| Crystal | Space group | Functional | E$_{form}$ [eV/atom] |
|---|---|---|---|
| HfTi$_2$Rh$_2$NiAl$_3$ | Amm2 | r2SCAN+rVV10 | -0.77 |